| Compound | Space group | Case | Method | Remark | Defect formation energy [eV] |
|---|---|---|---|---|---|
| Sn4GeSeTe4 | Cm, monoclinic | neutral Ge antisite on the Te site (site 3 of 4), 30-atom cell, chemical potentials of the pure elements | DFT (PBE) | doubtful: it includes the strain energy of another functional's geometry | 1.10 |
| Ti2ZrHfO8 | Pmm2, orthorhombic | neutral Hf antisite on the Ti site (site 2 of 2), 24-atom cell, chemical potentials of the pure elements | DFT (PBE) | doubtful | -1.18 |
| hexagonal La2O3 | P-3m1 | neutral La vacancy, 30-atom cell, O-rich | SevenNet-0 (machine-learned potential) | - | 2.97 |
| GeSiCSn | R3m | neutral Sn vacancy, 28-atom cell, from the pure elements | DFT-LDA | doubtful: it includes the strain energy of another functional's geometry | 3.96 |
| AlGaN2 | Cm, monoclinic | neutral vacancy on the N sublattice (site 2 of 6), 24-atom cell, chemical potentials of the pure elements | SevenNet-l3i5 (machine-learned potential) | - | 4.20 |
| PbSbO2Br | I4mm, tetragonal | neutral Pb antisite on the Sb site, 25-atom cell, chemical potentials of the pure elements | SevenNet-l3i5 (machine-learned potential) | - | -0.40 |
| LaSbTe | P4/nmm, tetragonal | neutral vacancy on the Te sublattice, 24-atom cell, chemical potentials of the pure elements | revTPSS | doubtful: it includes the strain energy of another functional's geometry | 2.78 |
| Si5C4Ge | Cm | neutral Ge-on-Si antisite (next to 3 C), 30-atom cell, from the pure elements | r2SCAN meta-GGA | - | 1.09 |
| Pt5Ni3Ge2Si6 | Pm | neutral Ni vacancy (site 2 of 3), 32-atom cell, from the pure elements | WC | doubtful: it includes the strain energy of another functional's geometry | 1.62 |
| CrTi3N4 | P4/mmm, tetragonal | neutral vacancy on the Cr sublattice, 32-atom cell, chemical potentials of the pure elements | DFT-LDA | doubtful: it includes the strain energy of another functional's geometry | 0.83 |
| LiNa4F5 | R-3m, rhombohedral | neutral vacancy on the F sublattice (site 2 of 3), 30-atom cell, chemical potentials of the pure elements | SevenNet-0 (machine-learned potential) | - | 5.38 |
| C54 TiSi2 | Fddd | neutral Ti vacancy, 36-atom cell, Si-rich | DFT (PBEsol) | - | 2.09 |
| InAlO3 | R3c, rhombohedral | neutral interstitial H atom, 40-atom cell, chemical potentials of the pure elements | PBE+D3(BJ) | doubtful: it includes the strain energy of another functional's geometry | 1.54 |
| Nb2TaBaO6 | Amm2, orthorhombic | neutral vacancy on the O sublattice (next to 2 Nb and 2 Ta), 30-atom cell, chemical potentials of the pure elements | DFT-LDA | - | 5.51 |
| ZrSSe | P3m1, trigonal | neutral vacancy on the S sublattice, 27-atom cell, chemical potentials of the pure elements | r2SCAN+D3(BJ) | - | 4.00 |
| MgZn3O4 | Pmm2 | neutral O vacancy (next to 2 Mg and 2 Zn), 32-atom cell, from the pure elements | r2SCAN meta-GGA | - | 5.21 |